Simulation summary

With binary-encounter-Bethe (BEB) theory on Hartree-Fock orbitals with an ωB97M-V threshold, we obtain for gaseous Te(NH2)(OtBu) (name: amido(tert-butoxo)tellurium) (remark: not checked against measurements) an electron energy at which the ionization cross section peaks of 74 eV.
With binary-encounter-Bethe (BEB) theory on G0W0 levels//ωB97X-D3(BJ), we obtain for gaseous GeHI3 (name: triiodogermane) (remark: not checked against measurements) an electron energy at which the ionization cross section peaks of 53 eV.
With binary-encounter-Bethe (BEB) theory on G0W0 levels//ωB97X-D3(BJ), we obtain for gaseous SnMe(OMe)3 (name: trimethoxo(methyl)tin) (remark: not checked against measurements) an electron energy at which the ionization cross section peaks of 78 eV.
Calculations on gaseous PO (name: phosphorus monoxide) with binary-encounter-Bethe (BEB) theory on G0W0 levels//ωB97X-D3(BJ) (remark: not checked against measurements) yield an electron energy at which the ionization cross section peaks of 76 eV.
Calculations on gaseous GaH(NH3) (name: amminehydridogallium) with binary-encounter-Bethe (BEB) theory on G0W0 levels//ωB97X-D3(BJ) (remark: not checked against measurements) yield an electron energy at which the ionization cross section peaks of 64 eV.
With binary-encounter-Bethe (BEB) theory on G0W0 levels//ωB97X-D3(BJ), we obtain for gaseous PBr3 (name: phosphorus tribromide) (remark: not checked against measurements) an electron energy at which the ionization cross section peaks of 60 eV.
With binary-encounter-Bethe (BEB) theory on G0W0 levels//ωB97X-D3(BJ), we obtain for gaseous BOCl (name: chlorooxoboron) (remark: not checked against measurements) an electron energy at which the ionization cross section peaks of 82 eV.
With binary-encounter-Bethe (BEB) theory on G0W0 levels//ωB97X-D3(BJ), we obtain for gaseous SiH2Br (name: bromosilyl radical) (remark: not checked against measurements) an electron energy at which the ionization cross section peaks of 58 eV.